Calculated properties

Calculations on Si7Ge3Sn4 (Imm2) (+1.5% uniaxial strain along [010]) with PBEsol yield a volume of 24.5 Å³/atom.
When PdSi (Pnma) is measured, the formation enthalpy is -57.7 kJ/mol (298 K). With PW91, we obtain for PdSi (palladium monosilicide) (Fm-3m) a formation energy of -0.08 eV/atom.